crystal; symmetry; system; theory; result
(001)-oriented Al3Zr5 surface; I4/mcm, #140; -; DFT (r2SCAN); E_surf 1.8 J m-2
Ga4Sb3As; I-42m, #121; Cu in an interstitial position; the study of a defect (r2SCAN+rVV10, against HSE06's band edges); "defect formation energy E_f (EF at midgap, most favorable chemical potentials) 1.49 eV; formation energy of the interstitial with the Fermi level at midgap, referenced to the pure element 1.49 eV"